Calculated properties

cubic Ba$_{4}$O$_{3}$ in P$\bar{4}$3m, cubic; DFT-PBEsol; atomic volume: 31 Å³ per atom
Cd2Pb2AsP2Sb in C2; DFT-PBEsol; D(E) averaged from about 0.2 eV below to about 0.2 eV above E$_{F}$: 0.070 states/eV per atom
BeHg2S3 in Imm2; PET-OMat-S (machine-learned potential); lowest zone-centre optic mode frequency (negative when imaginary): 25.50 1/cm; mean κ$_{lat}$ (T = 300 K): 1.435 W m⁻¹ K⁻¹; isotopically pure lattice thermal conductivity κ$_{pure}$ at 300 K, averaged over x, y and z: 1.439 W m⁻¹ K⁻¹
trigonal B$_{4}$N$_{3}$As in P3m1, trigonal, +2.4% (0001) biaxial strain; DFT-HSE06; computed bandgap energy: 0.0 eV
L12 Pt3Ag in Pm-3m, -1% uniaxial strain along [110]; DFT-HSE06; computed bandgap energy: 0.0 eV
cubic MnVK$_{2}$F$_{6}$ in Fm$\bar{3}$m, cubic; DFT-r2SCAN; magnetic moment per atom: 0.2 μ_B/atom
zinc blende Si$_{0.5}$Ge$_{0.5}$, +1% strain along [110], no Poisson relaxation; GFN1-xTB (tight binding); energy difference ΔE with respect to the unstrained lattice: 0.914 meV atom⁻¹; σ (uniaxial, tension positive): 1.298 GPa
tetragonal Al$_{4}$NAs$_{2}$Sb in I$\bar{4}$2m, tetragonal, under 0.5 GPa pressure; N12-SX; computed E$_{g}$^dir: 1.657 eV